First-principles data

DFT-PBE predicts that the (110) facet of lanthanum oxyfluoride (LaOF) in F-43m (4.1 Å thick film) has a surface energy per unit area of 0.54 J/m2.
DFT-PBE predicts that TaRuO4 (100) in Cmmm (9.6 Å thick film) (remark: doubtful: it includes the strain energy of another functional's geometry) has a surface energy per unit area of 1.35 J/m2.
DFT-PBE gives SrSnSe2 (11-20) in R-3m (8.8 Å thick film) a surface energy per unit area of 0.37 J/m2.
In experiments on Mo (bcc, Im-3m), the mean surface energy is 2.2 J/m². SCAN gives the (111) surface of Mo in Im-3m (6.3 Å film) (remark: doubtful: it includes the strain energy of another functional's geometry) a surface energy per unit area of 3.34 J/m2.
DFT-PBEsol gives the (0001) surface of Mg3Au in P63/mmc (17.0 Å film) a surface energy per unit area of 0.98 J/m2.
DFT (LDA) predicts that the (101) surface of tetragonal InTe in I4/mcm (11.1 Å film) (remark: doubtful: it includes the strain energy of another functional's geometry) has a surface energy per unit area of 0.47 J/m2.
DFT-PBEsol gives the (001) facet of galena (lead sulfide) in Fm-3m (11.8 Å thick film) a surface energy per unit area of 0.22 J/m2.
PET-OMat-S (machine-learned potential) gives ordered NiGe0.5Si0.5 (010) in Pmn2_1 (10.5 Å thick film) a surface energy per unit area of 1.54 J/m2.
MACE-MPA-0 (machine-learned potential) gives ZrTiNbN3 (010) in Imm2 (8.8 Å thick film) a surface energy per unit area of 1.23 J/m2.
DFT-PBEsol predicts that SnSi3CGe3 (010) in Cm (3.8 Å thick film) has a surface energy per unit area of 0.89 J/m2.
PBE+D3 predicts that B1 lithium chloride (110) (10.7 Å thick film) (remark: doubtful: it includes the strain energy of another functional's geometry) has a surface energy per unit area of 0.55 J/m2.
DFT (LDA) predicts that cubic lithium iodide (001) (5.9 Å thick film) (remark: doubtful: it includes the strain energy of another functional's geometry) has a surface energy per unit area of 0.17 J/m2.
vdW-DF-cx predicts that Pd5PtGe3 (010) in Amm2 (17.3 Å thick film) (remark: doubtful: it includes the strain energy of another functional's geometry) has a surface energy per unit area of 1.72 J/m2.
MACE-MPA-0 (machine-learned potential) gives PtCoO2 (11-20) in R-3m (8.4 Å thick film) a surface energy per unit area of 0.98 J/m2.
PET-MAD-S 1.6 (machine-learned potential) predicts that the (001) surface of TaB in Cmcm (4.7 Å film) has a surface energy per unit area of 3.77 J/m2.
DFT-PBE gives LaScH4 (11-20) in R-3m (5.5 Å thick film) a surface energy per unit area of 0.79 J/m2.
PET-OMat-S (machine-learned potential) gives B2NP (11-20) in R3m (5.8 Å thick film) a surface energy per unit area of -0.02 J/m2.
DFT (r2SCAN) gives SrCu2Sb2 (100) in P4/nmm (4.5 Å thick film) a surface energy per unit area of 0.59 J/m2.
DFT-PBE predicts that ordered Hf0.5Ti0.5O2 (110) in Pmc2_1 (10.7 Å thick film) (remark: doubtful: it includes the strain energy of another functional's geometry) has a surface energy per unit area of 0.47 J/m2.
As measured, InP (F-43m) has a surface energy of 0.86 J/m² ((110) face, fracture surface energy). PBE+D3 gives the (10-10) surface of wurtzite InP in P63mc (14.3 Å film) a surface energy per unit area of 0.71 J/m2.
PET-OMAD-S (machine-learned potential) gives the (100) surface of CdSb2 in Pna21 (22.7 Å film) a surface energy per unit area of 0.24 J/m2.
Experimentally, Mg (P63/mmc) has a mean surface energy of 0.79 J/m². DFT-PBE gives hcp magnesium (0001) (15.5 Å thick film) (remark: doubtful: it includes the strain energy of another functional's geometry) a surface energy per unit area of 0.56 J/m2.
EAM (force field) gives PtNi2 (10-11) in P-3m1 (10.7 Å thick film) a surface energy per unit area of 2.36 J/m2.
PET-OMat-S (machine-learned potential) gives Na3Ag2Cl5 (010) in Immm (5.5 Å thick film) a surface energy per unit area of 0.13 J/m2.
DFT (LDA) gives the (100) surface of Cd2ZnSSe2 in I-4m2 (8.4 Å film) (remark: doubtful: it includes the strain energy of another functional's geometry) a surface energy per unit area of 0.47 J/m2.
EAM (force field) gives the (11-20) surface of CuAl in R-3m (4.1 Å film) a surface energy per unit area of 1.47 J/m2.
r²SCAN+D3(BJ) predicts that CsCl-type cesium bromide (110) (15.0 Å thick film) (remark: doubtful: it includes the strain energy of another functional's geometry) has a surface energy per unit area of 0.23 J/m2.
RPBE gives ordered Ge0.5Si0.5O2 (110) in C222_1 (5.1 Å thick film) (remark: doubtful: it includes the strain energy of another functional's geometry) a surface energy per unit area of 0.48 J/m2.
DFT-PBE gives CoNiAs2 (001) in Pnnm (9.1 Å thick film) a surface energy per unit area of 1.03 J/m2.
DFT-PBE predicts that Fe5Ni2 (100) in C2/m (8.2 Å thick film) (remark: doubtful: it includes the strain energy of another functional's geometry) has a surface energy per unit area of 2.61 J/m2.
Experiment gives CeO2 (Fm-3m) a mean surface energy of 0.86 J/m² (surface enthalpy, hydrated surface, averaged over facets, calorimetry on nanoparticles). revPBE+D3(BJ) predicts that the (100) facet of ceria (CeO2) in I4_1/amd (6.4 Å thick film) (remark: doubtful: it includes the strain energy of another functional's geometry) has a surface energy per unit area of 0.80 J/m2.
AM05 gives the (100) surface of CdHg4Se5 in I-4m2 (8.9 Å film) (remark: doubtful: it includes the strain energy of another functional's geometry) a surface energy per unit area of 0.22 J/m2.